Computed values

Formula & Symmetry & Theory & Remark & Formation energy referenced to the P$\bar{6}$2m phases of MnPdGe and NiPdGe [meV per atom] \\
\hline
Ge3 Mn2 Ni1 Pd3 & #38 & PBEsol & doubtful: the cell and its end members may not have kept one structure & 29.42 \\